DFT results

Task: estimate the r²SCAN molecular dynamics result for the recoil ejection of O from the surface of bare α-quartz SiO2(0001), closed by siloxane bridges (kick 50° from the outward normal at a random open azimuth to the O atom, which has 2 O-Si bonds to the surface and is outermost, 1.44 nm² cell at 0 K) (remark: not checked against measurements).
Answer: minimum recoil energy for ejection 11.8 eV and threshold recoil energy / frozen-atom removal energy 1.30

Task: estimate the LAK on r²SCAN geometries result for a Zn atom (bonded to 4 O; 2.86 Å from the defect) at an O vacancy (charge +2; the missing O was bonded to 1 Ga and 2 Zn; nearest metals Ga at 2.5 Å, Zn at 2.8 Å, Zn at 2.9 Å, In at 3.0 Å and Ga at 3.7 Å) in InGaZnO₄ in a low-density amorphous state at 4.75 g/cm³ (remark: such values missed their lab check; a learned potential made the glass).
Answer: QCC C_Q for Zn-67 27.5 MHz

Q: What does harmonic transition-state theory on RPBE//rev-vdW-DF2 give for the reaction BH3* → BH2* + H* on Mo(110) precovered with 2.9 (CH3)3CN per nm² (1.75 nm² cell) (remark: the barrier may be too high, as the path starts above the reactants' lowest state)?
A: The log10 k_fwd (s⁻¹) at 200 °C is 11.2, the log10 k_fwd (s⁻¹) at 300 °C is 11.6, the log10 k_fwd (s⁻¹) at 400 °C is 12.0 and the log10 of the backward rate constant in site⁻¹ s⁻¹ at 300 °C and unit coverages is 7.9.

Task: estimate the one-shot HSE06 on r²SCAN+rVV10 orbitals and geometries result for a vacuum-separated HfO₂ (1̄11) slab containing 8 cation layers and constructed from the monoclinic structure (space group P21/c) (with 4 H2O taken up on each face per 44 Å² cell) (remark: this method missed its lab check; some molecules are loosely bound and turn easily; sensitive to the arrangement of H; the k-mesh can miss a band edge).
Answer: IP (bulk VBM, average of both sides) 6.21 eV

Task: estimate the ωB97M-V//ωB97X-D3(BJ) result for loss of F⁻ from gaseous OsOF₄⁻ to give OsOF₃ (remark: not checked against measurements).
Answer: energy change on dissociation at 0 K 3.80 eV

Task: estimate the rev-vdW-DF2 result for CF₃C(O)₂CC(CF₃)O(a) → CC(CF₃)O(a) + CF₃C(O)O(a) on the rhodium (211) surface (remark: this method missed its lab check).
Answer: forward activation barrier from the adsorbed reactant 0.31 eV

Q: What does HSE06 on r²SCAN+rVV10 geometries give for Ti-doped monoclinic ZrO₂ (P21/c) with 9.38% of cation sites substituted (stress-free, one quasi-random Zr29Ti3O64 cell) (remark: not checked against measurements)?
A: The computed band-gap energy (counting any defect levels) is 4.63 eV.

Q: What does PBEsol on HSE06 geometries give for hydrogen at an interstitial site in ZB GaAs (charge 0, spin 1/2, about C3v symmetry) (remark: this charge is never the stable one)?
A: The N↑ − N↓ summed over all As atoms is 0.52 electrons, the N↑ − N↓ summed over all Ga atoms is 0.36 electrons and the N↑ − N↓ summed over all H atoms is 0.11 electrons.

Q: What does r²SCAN+rVV10//rev-vdW-DF2 give for Mo(NH)(CO) adsorbed on the Mo/N-terminated (001) surface of β-Mo₂N (remark: the same calculation in rev-vdW-DF2 missed its lab check)?
A: The ΔE_f (vs. Mo(s), CH₄(g), H₂O(g), NH₃(g), H₂(g)) is 1.49 eV.

Q: What does B3LYP-D4/C-PCM with no outer waters give for [Cr(C₂H₃O₂)(H₂O)₅]²⁺ in aqueous solution (octahedral, quartet, ligand bound by 1 carboxyl O; ligand, in any protonation state: acetate)?
A: The O–H bond length for the most positively charged H is 0.974 Å, the zero-point energy (ZPE) is 466.4 kJ/mol and the coordination number of chromium is 6.

Task: estimate the a collision-limit estimate on ωB97M(2)//PBE0-D3(BJ) result for the gas-phase reaction SnMe3(CF3) → SnMe3 + CF3 (remark: not checked against measurements).
Answer: log10 of the upper limit to the high-pressure-limit rate constant (s⁻¹) at 200 °C -14.1, log10 of the upper limit to the high-pressure-limit rate constant (s⁻¹) at 300 °C -8.3 and log10 of the upper limit to the high-pressure-limit rate constant (s⁻¹) at 400 °C -4.2

Q: What does PBE0-D3(BJ)//ωB97X-D3(BJ) give for the gas-phase dissociative electron attachment e⁻ + GaMe2(acac) → GaMe2 + acac⁻ (acac: acetylacetonato) (remark: not checked against measurements)?
A: The thermochemical reaction threshold ΔE(0 K) is 1.89 eV.

Task: estimate the DFT (r2SCAN) result for an aluminum atom occupying a lead lattice site in orthorhombic ZrPbO₃ (on the 4h site with 8 O neighbours at a mean 2.73 Å).
Answer: r_min(Al–O), charge state q = +1 1.82 Å and magnitude of the Al displacement from its lattice site for defect charge +1 0.65 Å

Q: What does rev-vdW-DF2 give for the reaction Ru(EtCp)(dmpd)* → Ru(cyclo[C(CHCH3)CHCHCHCH])(dmpd)* + H* on Ru(0001) precovered with 7.5 NH per nm² (1.59 nm² cell, dmpd: 2,4-dimethylpentadienyl) (remark: this method missed its lab check on clean surfaces' barriers; any barrier to entering the layer is left out)?
A: The E_TS relative to the gas-phase reactant is 0.02 eV.

Task: estimate the LC-ωPBE-D3(BJ)/SMD//B3LYP-D4 result for the hydrolysis of the Si-Si bond in Si(SiH₃)₂(OH)-SiH₃ (a cluster model of silicon) in aqueous solution (3 further explicit waters, in pure water, an alternative to the lowest path found, direct path with no adduct) (remark: this method missed its lab check).
Answer: free energy of activation ΔG_act (25 °C, max. rise from reactants or any prior minimum) 123.1 kJ/mol

Q: What does LAK on r²SCAN geometries give for an O atom (neighbours Ga at 1.94 Å (which has 4 O), Ga at 2.04 Å (5 O), In at 2.05 Å (3 O); 3.24 Å from the defect) at an O vacancy holding one H (charge 0; as H on metal; the missing O was bonded to 3 Ga; nearest metals Ga at 1.8 Å, In at 2.0 Å, Ga at 2.7 Å, Ga at 3.3 Å and Ga at 3.4 Å) in amorphous InGaO_x (In/Ga = 1/1) (remark: a learned potential made the glass; this form is never the stable one in HSE06)?
A: The s-like net spin within the atom's PAW radius is 0.002 electrons and the p component of the local spin magnetization in the PAW sphere is 0.050 electrons.

Q: What does r²SCAN with semicore states give for an O atom (bonded to 3 Ga at 1.80 to 1.95 Å) in amorphous InGaO_x (In/Ga = 1/5) (defect-free, quenched sample 2) (remark: such values missed their lab check; a learned potential made the glass)?
A: The oxygen-17 quadrupolar coupling C_Q is 4.81 MHz.

Task: estimate the RPBE on r²SCAN+rVV10 geometries result for one Ir atom on suspended graphene containing a single C vacancy (remark: not checked against measurements; leaving the opening costs more).
Answer: through-plane migration barrier across the sheet from the landing site 3.64 eV

Q: What does HSE06 on r²SCAN geometries (VASP) give for Te on P's site at the intrinsic stacking fault on (111) in GaP [F-43m] (charge +1, relative to its site in the bulk on the polar fault's lower-energy side) (remark: not checked against measurements; uncertain by about 0.005 eV from the potential step across the fault)?
A: The site energy at 0.4 Å from the fault center toward the anion face (hexagonal stacking) is -0.039 eV and the E_seg (hexagonal stacking, 2.8 Å from the fault midplane toward the cation face) is -0.033 eV.

Q: What does transition-state theory on optB88-vdW//r²SCAN+rVV10 give for the reaction BuPO3H2 → O2P(OH)Bu* + H* (by O-H scission, with the H going to the surface's N; BuPO3H2 = butylphosphonic acid) on clean TiN(100) (1.16 nm² cell, gas at 10 Pa) (remark: r2SCAN+rVV10 missed its lab check on sticking probabilities; no saddle was found; the adsorbed molecule has all but reacted; the product can fall back, so it assumes a further step that takes 1 s)?
A: The log10 of the net rate per site in s⁻¹ at 150 °C, ignoring competing reactions is 4.3, the log10 of the net rate per site in s⁻¹ at 250 °C, ignoring competing reactions is 4.3, the log10 of the net rate per site in s⁻¹ at 350 °C, ignoring competing reactions is 3.9 and the log10 of the net rate per site in s⁻¹ at 450 °C, ignoring competing reactions is 1.5.

Task: estimate the RPBE result for Mn GB diffusion in fcc Cu (along the Σ3(111)[11̄0] STGB) (remark: the same calculation in r2SCAN missed its lab check).
Answer: segregation energy relative to the most stable site in bulk Cu (negative = favourable) 0.02 eV

Q: What does DFT (r2SCAN) give for half-Heusler NiMgSb (remark: not checked against measurements)?
A: The percentage Mg s character of the projected density of states at the Fermi level is 1 %, the percentage Mg p character of the projected density of states at the Fermi level is 4 %, the percentage Ni s character of the projected density of states at the Fermi level is 2 %, the percentage Ni p character of the projected density of states at the Fermi level is 8 %, the PDOS_Ni-d(E_F)/ΣPDOS(E_F) is 41 % and the percentage Sb s character of the projected density of states at the Fermi level is 2 %.

Q: What does r²SCAN-D4/SMD//B3LYP-D4 give for the aqueous cleavage of the Ge-Ge bond of GeH3-GeH3 (a cluster model of germanium) by HF2⁻ (3 further explicit waters, etchant at 1 mol/L, direct path with no adduct) (remark: this method missed its lab check)?
A: The reactant-complex free energy at 25 °C, referenced to the free reactants is 28.7 kJ/mol, the Gibbs free energy of the intermediate (bond cleaved, new group on the central atom) relative to the separated reactants at 25 °C is 139.7 kJ/mol and the Gibbs free energy of the product complex relative to the separated reactants at 25 °C is 30.2 kJ/mol.

Task: estimate the HSE06 on r²SCAN geometries result for a Ga atom (bonded to 4 O at 1.85 to 1.88 Å) in amorphous Ga-Zn oxide (Ga:Zn = 5:1) (defect-free, quenched sample 2) (remark: such values missed their lab check; a learned potential made the glass).
Answer: ⁷¹Ga C_Q 15.0 MHz

Task: estimate the rev-vdW-DF2//r²SCAN+rVV10 result for the reaction AlCl3(CO)* + CO(g) → AlCl3(CO)2* at a top Al atom (originally bonded to 3 O) on uncovered amorphous Al₂O₃ surface (1.11 nm² cell) (remark: not checked against measurements; a state may be metastable; one patch of a glass that a learned potential made).
Answer: reaction energy of the ligand's uptake -0.02 eV

Task: estimate the DD-PBE0 result for an interstitial H2 molecule in amorphous In-Zn oxide (In:Zn = 1:3) (mean over sites beside voids) (remark: a learned potential made the glass; not checked against measurements).
Answer: lowest elementary-step barrier from H₂ to a metal-bound hydrogen atom and a hydroxyl group in the 0 charge state 0.38 eV and lowest activation barrier ΔE‡ for single-step H₂ migration (charge 0) 0.88 eV

Task: estimate the r²SCAN+rVV10 result for one K atom on free-standing monolayer h-BN with a single B vacancy whose 3 rim atoms are replaced by O (where it lands, in a periodic sheet of 71 atoms).
Answer: highest occupied molecular orbital (HOMO) energy with respect to the vacuum on the atom's side of the sheet -2.41 eV and absolute LUMO level on the vacuum scale, atom side -1.77 eV

Task: estimate the TASK result for a vacant O site with H introduced at the defect near the boundary between HfO₂ and (001)-oriented Si (0.3 Å into the amorphous HfO2 from interface 1, the upper (001) face of Si against HfO2) (remark: one site in one model; one charge is only metastable; the passivant doesn't stay bonded at the defect; the defect moves or rebonds away from this site; includes a wider rearrangement of the stack; the same calculation in HSE06 missed its lab check).
Answer: ε(+3/+2) − E_VBM, Si 1.21 eV

Task: estimate the r²SCAN ΔSCF on r²SCAN+rVV10 geometries result for a Ru atom (in O3Ru; bonded to 3 O, and to Ir of the surface) of reacted RuO4 (split into O3Ru (on Ir) and O (on Ir)) on bare (111)-oriented iridium surface (coverage 0.98 per nm²) (remark: its lab check passed, but had no case like this; its calibration, in a metal, may not carry over; other products may be lower; less sure for a transition metal in a compound).
Answer: Ru 3d5/2 XPS peak position on a Fermi-referenced binding-energy scale calibrated with one measured line 281.93 eV

Task: estimate the DD-RSH-CAM result for a lanthanum atom occupying a silicon lattice site in α-Si₃N₄ (on the 6c site with 4 N neighbours at a mean 1.74 Å) (remark: this charge state isn't settled).
Answer: r_min(La–N), charge state q = -1 2.32 Å, magnitude of the La displacement from its lattice site for defect charge -1 2.18 Å, r_min(La–N), charge state q = -2 2.41 Å, magnitude of the La displacement from its lattice site for defect charge -2 2.24 Å, r_min(La–N), charge state q = -3 2.50 Å and magnitude of the La displacement from its lattice site for defect charge -3 2.29 Å

Task: estimate the B2GP-PLYP-D3(BJ)//ωB97X-D3(BJ) result for gaseous TeMe(NHMe) (name: methyl(methylamido)tellurium) (remark: not checked against measurements).
Answer: IP_vert 7.93 eV and adiabatic ionisation energy 7.27 eV

Q: What does scalar-relativistic MP2 give for a two-atom system of uncharged V and Ba in free space (lowest electronic state found, head-on collision, by centre-of-mass energy) (remark: not checked against measurements)?
A: The classical turning point at 100 eV is 1.120 Å, the classical turning point at 1000 eV is 0.616 Å and the classical turning point at 3000 eV is 0.4384 Å.